Calculated properties

crystal  space group  case  theory  remark  result
amorphous Ga-Zn oxide (Ga:Zn = 1:2)  -  O atom (bonded to 2 Ga and 2 Zn; to 2 Ga and 1 Zn without the defect; 3.67 Å from the defect) at interstitial H (charge -1; as H on metal; nearest metals Ga at 1.7 Å, Zn at 1.7 Å, Ga at 2.6 Å, Zn at 2.9 Å and Zn at 3.3 Å)  r²SCAN  not checked against measurements; a learned potential made the glass; usually not the lowest form at this charge; without the cell's charged background, about 0.2 eV higher per unit of positive charge; with the core hole its sign may differ  O 1s BE shift (initial state only) vs. mean O BE of the defect-free film 0.33 eV; initial-state O 1s core-level binding energy shift relative to the same atom in the defect-free structure 0.33 eV
reaction SiH₂Cl₂* → SiHCl₂* + H* on Si-terminated NbSi₂(101̄2) precovered with 7.8 CH₃ per nm²  -  in-plane cell area 1.53 nm²  harmonic transition-state theory on optB88-vdW//rev-vdW-DF2  the same calculation in rev-vdW-DF2 missed its lab check on clean surfaces' barriers; the surface itself rearranges; it may split as it lands; the layer rearranges into a higher form than its reference, and a lower one may exist; may include a further rebuilding of the surface; the barrier may be far too high, as the top wasn't joined to the reactant; no saddle, as the path falls straight to the products  log10 of the forward rate constant in s⁻¹ at 200 °C 0.5; log10 of the forward rate constant in s⁻¹ at 300 °C 2.2; log10 of the forward rate constant in s⁻¹ at 400 °C 3.5
amorphous GaZnO_x (Ga/Zn = 1/5)  -  Ga atom (bonded to 4 O; 3.63 Å from the defect) at an O vacancy with one H 2.5 Å away (charge -1; as H on metal; the missing O was bonded to 1 Ga and 3 Zn; the metals nearest to the vacant site are Ga at 1.6 Å, Zn at 1.6 Å, Zn at 1.7 Å, Zn at 2.5 Å and Ga at 3.2 Å)  LAK on r2SCAN geometries  such values missed their lab check; a learned potential made the glass; metals trap two of the electrons, and in HSE06 such forms are almost never as stable as charge +1  ⁷¹Ga quadrupole coupling constant (C_Q) -18.0 MHz
Ir(111) with a quarter monolayer of O adsorbed at fcc hollows in a (2×2) pattern  -  Nb atom (in Cl4Nb; bonded to 4 Cl, and to O and 2 Ir of the surface) of reacted NbCl5 (split into Cl4Nb (on Ir and O) and Cl (on Ir)), 0.98 nm⁻² coverage  PBEsol ΔSCF on r2SCAN+rVV10 geometries  its lab check passed, but had no case like this; its calibration, in a metal, may not carry over; other products may be lower; less sure for a transition metal in a compound  BE(Nb 3d5/2) relative to the Fermi edge with single-line experimental calibration 204.68 eV
zinc-blende GaAs  -  substitutional cobalt impurity at the gallium site, charge -1, spin 3/2, about Td symmetry, nucleus: Ga with 4 As at 2.45 to 2.46 Å, 8.01 Å from the atom with the most spin, mean of 12 alike  HSE  the isotropic part lacks core polarization  A_iso(⁶⁹Ga) 2.77 MHz; anisotropic part (A∥ − a_iso)/2 of the ⁶⁹Ga hyperfine interaction 0.16 MHz
individual tin atom adsorbed on Si(111) whose outermost atoms are each terminated by one hydrogen atom  -  -  r2SCAN+rVV10  this method missed its lab check on metal adatoms; it has partly or wholly broken a bond of the surface  E_b of the adatom relative to the free atom (negative = bound) -1.550 eV
the reaction Al(CH3)2Cl* → Al(CH3)Cl* + CH3* on Al-terminated Al3Ta(110) precovered with 3.6 N(CH3)2 per nm²  -  1.4 nm² cell  RPBE//rev-vdW-DF2  the layer rearranges into a higher form than its reference, and a lower one may exist  E_TS − E(gas-phase reactant) 1.61 eV
Li-substituted m-phase HfO₂ (P21/c) with a Li cation fraction of 6.25% and a compensating O-vacancy fraction of 4.69%  -  zero stress, one Hf₃₀Li₂O₆₁ special quasirandom structure (SQS)  r²SCAN  not checked against measurements  calculated E_gap (counting any defect levels) 4.22 eV
ZnInGaO4  R3m  V on Zn's site, ordered model, charge +1, 2 unpaired electrons, no free-carrier scattering, 1e20 defects/cm³  r2SCAN + T-matrix and Boltzmann transport  this method missed its lab check on dopants that give free carriers; leaves out scattering by the defect's spin or reorientation; the real, disordered material conducts heat much less well  average inverse relaxation time for phonon-defect scattering at 0.5 THz (mass term only) 0.00026 ns⁻¹; average inverse relaxation time for phonon-defect scattering at 1 THz (mass term only) 0.0045 ns⁻¹; average inverse relaxation time for phonon-defect scattering at 1.5 THz (mass term only) 0.027 ns⁻¹; average inverse relaxation time for phonon-defect scattering at 2 THz (mass term only) 0.10 ns⁻¹; average inverse relaxation time for phonon-defect scattering at 3 THz (mass term only) 1.3 ns⁻¹; average inverse relaxation time for phonon-defect scattering at 4 THz (mass term only) 4.6 ns⁻¹
amorphous SiO₂ with 4.1 OH/nm²  -  band of the O-H stretch of weakly hydrogen-bonded OH bonded to Si (one mode per cell) at the reacting site after the step O-H* + O-Ru(EtCp)* → (O)2Ru* + EtCpH (earlier: Ru(EtCp)(dmpd) binds at O-H and loses dmpd as Hdmpd; dmpd = 2,4-dimethylpentadienyl), in-plane cell area of 1.5 nm²  GGA-PBEsol  one small patch, and a learned potential made the glass; the product may have lower forms  mean bond length ⟨r⟩ of the stretching bonds 0.976 angstrom
adsorbate-free wurtzite-type ZnO(101̄0)  -  C atom (in C3H7O; bonded to 3 H and C; one of 2 alike) of the adsorbed product of the step Ti(OiPr)4 → Ti(OiPr)3* + OiPr*, 0.75 nm⁻² coverage  r2SCAN on r2SCAN+rVV10 geometries  the product may have lower forms  ground-state Bader charge of C -0.01 e; Q_Bader of C (final state, incl. core-hole charge) -1.12 e; Bader electrons gained by the adsorbate upon core-hole creation (overestimates the charge transfer) 0.15; CLS_max − CLS_min for C 1s over like atoms (initial state) 0.09 eV
amorphous InZnO_x (In/Zn = 5/1)  -  Zn atom (bonded to 4 O; 3.61 Å from the defect) at interstitial H (charge -1; as H on metal; nearest metals In at 1.9 Å, In at 1.9 Å, In at 3.2 Å, In at 3.2 Å and In at 3.5 Å)  r²SCAN  not checked against measurements; a learned potential made the glass; usually not the lowest form at this charge; includes a lasting rearrangement of the glass; without the cell's charged background, about 0.2 eV higher per unit of positive charge; with the core hole its sign may differ  Zn 1s BE shift (initial state only) vs. mean Zn BE of the defect-free film 0.05 eV; initial-state Zn 1s core-level binding energy shift relative to the same atom in the defect-free structure -0.02 eV
hexagonal GaN  -  substitutional cobalt impurity at the gallium site, charge +1, spin 5/2, about C3v symmetry, nucleus: N with 1 Co at 1.90 Å and 3 Ga at 1.99 Å, 1.9 Å from the atom with the most spin  HSE  -  ¹⁴N isotropic hyperfine coupling constant 7.57 MHz; nitrogen-14 anisotropic hyperfine parameter (A∥ − a)/2 1.78 MHz; ¹⁴N nuclear quadrupole coupling constant 0.24 MHz; η_Q 0.00; Voronoi spin population of the atom 0.363 electrons; integrated s spin density inside the atomic PAW sphere 0.017 electrons
amorphous In-Ga-Zn oxide (In:Ga:Zn = 1:2:1)  -  O atom (bonded to 2 Ga and 1 Zn; 3.45 Å from the defect) at an O vacancy (charge +2; the missing O was bonded to 1 In, 1 Ga and 2 Zn; nearest metals Ga at 2.5 Å, In at 2.6 Å, Zn at 2.6 Å, Zn at 3.4 Å and Ga at 3.5 Å)  LAK on r2SCAN geometries  such values missed their lab check; a learned potential made the glass  ¹⁷O quadrupolar coupling constant C_Q 4.68 MHz
wurtzite AlN  -  substitutional beryllium impurity at the aluminum site paired with a substitutional beryllium impurity at the aluminum site, charge -1, Cs symmetry, atom: the defect's Be with the shorter distance to its nearest N, with 3 N as neighbours  r²SCAN  -  Einstein frequency along the stiffest axis (all other atoms fixed) 649 1/cm; ν̃_E (intermediate-stiffness axis, all other atoms fixed) 625 1/cm; Einstein wavenumber along the softest principal axis (all other atoms fixed) 454 1/cm
Rh(C₂H₄)₂(acac) adsorbate on Rh(100)  -  acac: acetylacetonate  RPBE//rev-vdW-DF2  the same calculation in rev-vdW-DF2 missed its lab check  surface binding energy of the adsorbate, E_b (negative if bound) -0.08 eV; formation energy ΔE_f with respect to solid rhodium and gaseous CH₄, H₂O and H₂ 11.19 eV